DFT results

hydroxylated monoclinic HfO2(-111), with 2.3 terminal OH and 2.3 bridging OH per nm², S atom (bonded to 2 O, and to O of the surface) of intact adsorbed SO2, coverage 0.76 per nm² by HSE06 ΔSCF on r2SCAN+rVV10 geometries (remark: not checked against measurements; less sure, as electrons probably drifted into a level that the hole pulls down) => S 2p3/2 CLS relative to S coordinated to 2 O in an isolated SO2 molecule -2.23 eV
α-cristobalite SiO2(101) surface with 4.9 single silanol groups per nm², C atom (in a molecule with no bond to the surface; bonded to 3 H and Si; one of 3 alike) of intact adsorbed SiMe3(OH), θ = 0.61 nm⁻² by PBEsol ΔSCF on r2SCAN+rVV10 geometries (remark: not checked against measurements) => core-level C 1s binding-energy shift (relative to C bonded to 3 H and Si in gaseous SiMe3(OH)) 0.07 eV